Calculated properties

Calculations on Mg₃S₈Si₂Zn in R3̄m with hybrid DFT (HSE06) (remark: doubtful: it includes the strain energy of another functional's geometry) yield an enthalpy of mixing ΔH_mix from the Fd3̄m end members Mg₂SiS₄ and Zn₂SiS₄ of 1.534 meV per atom.